DFT results

reaction cyclo[C(CH3)CH2CH2CHCH]* → MeCpH* + H* on Al/Sc-terminated Al3Sc(111), MeCpH: 1-methylcyclopentadiene
functional: RPBE//rev-vdW-DF2
ETS − EIS, with the adsorbed reactant as initial state: 0.79 eV

the gas-phase dissociative electron attachment e⁻ + SiF(NMe2)3 → Si(NMe2)3⁻ + F
functional: PBE0-D3(BJ)//ωB97X-D3(BJ)
remark: not checked against measurements
thermodynamic threshold (T = 0 K): 5.85 eV

I-loss step ScI3* → ScI2* + I* on the ScSi(010) slab (Sc/Si-terminated, bulk cell edges c < a < b)
functional: rev-vdW-DF2
remark: this method missed its lab check
ETS − EIS, with the adsorbed reactant as initial state: 0.78 eV
transition-state energy referenced to the vapor-phase reactant: -3.44 eV

tin on the gallium site with added hydrogen near the interface of a-HfO2 on a-InGa3Zn2O8, 2.6 Å into the amorphous InGa3Zn2O8 from interface 1
functional: HSE06 hybrid DFT
remark: one site in one model; includes a wider rearrangement of the stack; not checked against measurements
energy to release H to an interstitial site 4.9 Å into amorphous InGa3Zn2O8, Fermi level at the VBM of amorphous InGa3Zn2O8: 0.38 eV
Eb(H) referenced to H interstitial 4.9 Å inside a-InGa3Zn2O8, bound > 0, EF = EC of a-InGa3Zn2O8: 0.38 eV

non-crystalline SiO2 carrying 4.1 OH per nm² of surface, Mo atom (in a molecule with no bond to the surface; bonded to 6 C) of intact adsorbed Mo(CO)6, coverage 0.69 per nm²
functional: r²SCAN ΔSCF on r²SCAN+rVV10 geometries
remark: its lab check passed, but had no case like this; one small patch, and a learned potential made the glass; the surface is metastable, as it has a lower form; its calibration, in a metal, may not carry over; less sure for a transition metal in a compound
Mo 3d5/2 XPS peak position on a binding-energy scale zeroed at the adsorbate-free surface's vacuum level and calibrated with one measured line: 234.33 eV

O-site vacancy in 5:1 In:Zn amorphous oxide (cation atomic ratio), mean over sites
functional: r²SCAN + transition-state theory
remark: a learned potential made the glass; not checked against measurements
log10(rate/s⁻¹) at T = 100 °C, vacancy migration by the lowest-barrier single hop, charge +2: 5.8
log10(rate/s⁻¹) at T = 250 °C, vacancy migration by the lowest-barrier single hop, charge +2: 7.7
log10(rate/s⁻¹) at T = 400 °C, vacancy migration by the lowest-barrier single hop, charge +2: 8.9

InGaZnO4 [P2/m], F at an interstitial site complexed with substitutional F on the O site (F(i)–F(O)), Ga and Zn ordered in rows, charge +2, spin 1, on the O site with 2 Ga and 2 Zn at a mean 1.99 Å, about C1 symmetry, nucleus: Ga with 5 O at 1.87 to 2.07 Å, 1.94 Å from the atom with the most spin
functional: PBEsol on HSE06 geometries
remark: the defect's images may have set the spin's place; the isotropic part lacks core polarization
Fermi contact term for ⁶⁹Ga: -25.5 MHz
Ga-69 dipolar hyperfine constant A_dip (A∥ = A_iso + 2A_dip): 0.25 MHz

an extra Mo atom in amorphous Al2O3, Fermi level at mid-gap
functional: r²SCAN+rVV10 on r²SCAN geometries
remark: not checked against measurements; a learned potential made the glass; a higher charge may be more stable
most stable charge state: 3 e